Simulation summary

Pb3(PO4)2 in C2/c, (11-1) surface, ending in O over PbO3 / r²SCAN / surface energy per unit area 0.4 J m-2